At the r²SCAN level, Hf₃VMn₈ (space group P3m1, #156) shows a V-site μ_spin magnitude (incl. SOC) of 2.05 μ_B.

At the r²SCAN+U level, Np(OH)₂Cl (space group P2₁/m, #11) shows a Np-site μ_spin magnitude (incl. SOC) of 3.38 μ_B.

At the r²SCAN+U level, RbPuRuO₆ (space group Imma, #74) shows a Pu-site μ_spin magnitude (incl. SOC) of 2.01 μ_B, a Ru-site μ_spin magnitude (incl. SOC) of 1.21 μ_B and a net μ_spin (SOC) of 1.92 μB per formula unit.

At the r²SCAN+rVV10 level, Th₅Bi₃ (space group P6₃/mcm, #193) shows a Th-site μ_spin magnitude (incl. SOC) of 0.07 μ_B and a net μ_spin (SOC) of 0.79 μB per formula unit.

At the r²SCAN+rVV10 level, PaSe2I2 (space group C2/m) shows a Pa-site μ_spin magnitude (incl. SOC) of 0.82 μ_B and a net μ_spin (SOC) of 0.93 μB per formula unit.

According to r²SCAN+U, AcCoIrO₆ (space group P312, #149) has an Ir-site μ_spin magnitude (incl. SOC) of 0.99 μ_B and an O-site μ_spin magnitude (incl. SOC) of 0.17 μ_B.

At the r²SCAN+rVV10 level, CsCoNpSe₃ (space group Cmcm, #63) shows a Co-site μ_spin magnitude (incl. SOC) of 1.99 μ_B and a Np-site μ_spin magnitude (incl. SOC) of 3.05 μ_B.

According to r²SCAN+rVV10, Cs₃Ce₃SnS₈ (space group R-3m, #166) has a Ce-site μ_spin magnitude (incl. SOC) of 0.81 μ_B and a net μ_spin (SOC) of 2.70 μB per formula unit.

At the r²SCAN+rVV10 level, UIBrF (space group R3m, #160) shows a U-site μ_spin magnitude (incl. SOC) of 2.39 μ_B and a net μ_spin (SOC) of 2.89 μB per formula unit.

According to r²SCAN, Na₄PuHf₃S₈ (space group R-3m, #166) has a Pu-site μ_spin magnitude (incl. SOC) of 4.60 μ_B.

At the r²SCAN+U level, NaUTiO₅ (space group C2/c, #15) shows a U-site μ_spin magnitude (incl. SOC) of 0.83 μ_B.

According to r²SCAN, VMn3Ir12 (space group P4/mmm) has a V-site μ_spin magnitude (incl. SOC) of 0.18 μ_B, a Mn-site μ_spin magnitude (incl. SOC) of 3.45 μ_B and a net μ_spin (SOC) of 2.83 μB per formula unit.

At the r²SCAN+U level, CuMnPtO₆ (space group C2/c, #15) shows a Cu-site μ_spin magnitude (incl. SOC) of 0.80 μ_B, a Mn-site μ_spin magnitude (incl. SOC) of 2.60 μ_B, a Pt-site μ_spin magnitude (incl. SOC) of 0.33 μ_B and a net μ_spin (SOC) of 0.18 μB per formula unit.

According to r²SCAN, Fe₄RuIr₃ (space group I4/mmm, #139) has a Fe-site μ_spin magnitude (incl. SOC) of 3.29 μ_B.

According to r²SCAN+U+rVV10, Co₂NpCl₈ (space group C2/c, #15) has a Co-site μ_spin magnitude (incl. SOC) of 2.67 μ_B, a Np-site μ_spin magnitude (incl. SOC) of 2.71 μ_B and a net μ_spin (SOC) of 3.13 μB per formula unit.

At the r²SCAN level, HfVGa (space group Imma, #74) shows a V-site μ_spin magnitude (incl. SOC) of 1.58 μ_B and a net μ_spin (SOC) of 0.22 μB per formula unit.

At the r²SCAN+rVV10 level, NpF₅ (space group C2/c, #15) shows a Np-site μ_spin magnitude (incl. SOC) of 1.59 μ_B and a net μ_spin (SOC) of 1.85 μB per formula unit.

According to r²SCAN, Ce₂Ir₃Si₅ (space group Ibam, #72) has a Ce-site μ_spin magnitude (incl. SOC) of 0.60 μ_B.

According to r²SCAN, V₆NiAu (space group Pm-3, #200) has a V-site μ_spin magnitude (incl. SOC) of 0.77 μ_B.

According to r²SCAN, Sr₂PtRuO₆ (space group C2/m, #12) has a Pt-site μ_spin magnitude (incl. SOC) of 0.26 μ_B, a Ru-site μ_spin magnitude (incl. SOC) of 1.37 μ_B and a net μ_spin (SOC) of 2.08 μB per formula unit.

According to r²SCAN, FeHf₅Te₃ (space group Pnma, #62) has a Fe-site μ_spin magnitude (incl. SOC) of 1.53 μ_B and a net μ_spin (SOC) of 1.08 μB per formula unit.

At the r²SCAN level, Sr₂CuPuS₅ (space group Cmc2₁, #36) shows a Cu-site μ_spin magnitude (incl. SOC) of 0.16 μ_B and a Pu-site μ_spin magnitude (incl. SOC) of 3.74 μ_B.

At the r²SCAN level, Ni8IrPt2 (space group P-1) shows a Ni-site μ_spin magnitude (incl. SOC) of 0.86 μ_B, an Ir-site μ_spin magnitude (incl. SOC) of 0.71 μ_B, a Pt-site μ_spin magnitude (incl. SOC) of 0.39 μ_B and a net μ_spin (SOC) of 7.76 μB per formula unit.

At the r²SCAN+rVV10 level, Na₂PbPaCl₈ (space group P2/m, #10) shows a Pa-site μ_spin magnitude (incl. SOC) of 0.86 μ_B and a net μ_spin (SOC) of 0.93 μB per formula unit.